Compound  Case  Theory  Seebeck coefficient S at T = 300 K and doping concentration 1e+18 cm⁻³ [uV/K]  Seebeck coefficient S at T = 300 K and doping concentration 1e+19 cm⁻³ [uV/K]  Seebeck coefficient S at T = 300 K and doping concentration 1e+20 cm⁻³ [uV/K]
tetragonal HgAg2I4  electrons in the conduction band  HSE06 + spin-orbit coupling  -322  -143  -41